At the HSE06 hybrid DFT level, tetragonal MgTlBi (space group P4/nmm) (remark: without spin-orbit coupling) shows a calculated electronic band gap of 0.24 eV.
According to GW (G₀W₀@r²SCAN), monoclinic AlSiO₂N (space group Cc) has a calculated electronic band gap of 7.37 eV.
According to DD-r²SCANH with spin-orbit coupling, rhombohedral RbTe₂O₆ (space group R3̄m) has a calculated electronic band gap of 2.10 eV.
According to DD-r²SCANH, B1 magnesium sulfide has a calculated electronic band gap of 4.68 eV.